r2SCAN gives hcp Ru(10$\bar{1}$1) surface with a single O adatom per surface supercell (cut with its top layer 0.34 Å above the next, 105 Å² surface cell) (remark: not checked against measurements) a k∥-conserving fraction of electron reflection of 0.74 and a probability of electron reflection into another band of 0.58.
r2SCAN gives fcc Cu(110) roughened by 0.25 monolayer of its own atoms on random lattice sites (mean of 2 samples, 108 Å² surface cell) (remark: not checked against measurements) a k∥-conserving fraction of electron reflection of 0.67 and a probability of electron reflection into another band of 0.00.
r2SCAN gives CsCl-type NiAl(110) roughened by a half-monolayer strip of its own atoms between two straight steps (steps about 12.1 Å apart, 70 Å² surface cell) (remark: not checked against measurements) a k∥-conserving fraction of electron reflection of 0.30 and a probability of electron reflection into another band of 0.10.
r2SCAN gives face-centred cubic iridium (111) surface carrying one nitrogen adatom per surface cell (102 Å² surface cell) (remark: not checked against measurements) a k∥-conserving fraction of electron reflection of 0.61 and a probability of electron reflection into another band of 0.43.